Calculations on CoIr$_2$V$_3$ (space group No. 12) with r2SCAN+rVV10 (remark: doubtful: the cell and its end members may not have kept one structure) yield an energy of mixing ΔE$_{mix}$ (reference states: VIr and VCo, both in space group P4/mmm) of -4.325 meV/atom.